According to r²SCAN, the Y2Pt4AlSi3 (112) surface [P-4m2, tetragonal] has a surface energy σ of 1.4 J/m^2.